Within r²SCAN+U, Ba3CaMo2O9 (C2, No. 5) is found to have a Ba root mean square displacement (1D RMSD) at 298 K of 0.088 angstrom, a Ca root mean square displacement (1D RMSD) at 298 K of 0.066 angstrom, a Mo root mean square displacement (1D RMSD) at 298 K of 0.058 angstrom and an O root mean square displacement (1D RMSD) at 298 K of 0.103 angstrom.